{"formula": "uncovered (111) face of rhodium", "case": "surface Rh atom (bonded to 9 Rh, and to Co of the adsorbate; level with the adsorbate-free surface's top heavy atom) beside intact adsorbed CoCp2, coverage 1.01 × 10¹⁴ cm⁻²", "xc": "r²SCAN+rVV10", "remark": "partly dissociated, with a bond stretched by over 18%; includes a rearrangement of the slab", "shortest Rh–Rh bond length [angstrom]": 2.62, "largest bonded Rh–Rh distance [angstrom]": 2.79, "bond length between surface Rh and adsorbate Co [angstrom]": 2.39}